Computed values

formula, space group, method, result
RaMnF6, R-3m, r2SCAN+U shifted to the HSE06 gap, refractive index perpendicular to the c axis at 589 nm 1.65; c-axis refractive index at 589 nm 1.67
ZrRuC, P-62m, DFT (r2SCAN), E_f -0.34 eV per atom
SrLaAuSi3, Fmmm, DFT (r2SCAN), lanthanum 5d occupation number per atom 2.3; occupied La 5d band center relative to the Fermi level -2.44 eV; lanthanum 4f occupation number per atom 0.2; occupied La 4f band center relative to the Fermi level -2.07 eV; gold 5d occupation number per atom 9.6; occupied Au 5d band center relative to the Fermi level -5.65 eV
Na2UO4, Cmmm, DFT (r2SCAN), mean Na Bader volume 8.9 Å^3; mean U Bader volume 15.2 Å^3; mean O Bader volume 18.4 Å^3